We ran DFT-PBE on rhombohedral RbCaU2S4 (rubidium calcium uranium sulfide) (space group R-3m) and found that its net magnetic moment is 0.7 μB/atom.
When YTi6Cl16 (space group Pnnm) is calculated with r2SCAN+rVV10 (remark: the magnetic order is undecided), the net magnetic moment is 0.0 μB/atom.